Calculated properties

[HSE06] Si, substitutional Ni (NiSi), charge +1, spin 1/2, about C3v symmetry, nucleus: Si with 4 Si at 2.36 Å, 7.64 Å from the atom with the most spin, mean of 3 alike (remark: sensitive to the k-mesh; the isotropic part lacks core polarization): ²⁹Si principal hyperfine coupling constant (smallest in magnitude) = -2.57 MHz, middle principal silicon-29 HFC value by magnitude = -2.76 MHz, largest-magnitude principal value of the ²⁹Si hyperfine tensor = -6.61 MHz
[HSE06] 4H-SiC, complex of the C vacancy and Si-site Ge (VC–GeSi), 4H polytype, charge -1, spin 1/2, on the hexagonal site of C and the hexagonal site of Si, about C1 symmetry, nucleus: Si with 3 C at 1.89 to 2.00 Å and 1 Si at 2.56 Å, 3.07 Å from the atom with the most spin (remark: the isotropic part lacks core polarization): ²⁹Si principal hyperfine coupling constant (smallest in magnitude) = -36.8 MHz, middle principal silicon-29 HFC value by magnitude = -39.6 MHz, largest-magnitude principal value of the ²⁹Si hyperfine tensor = -52.6 MHz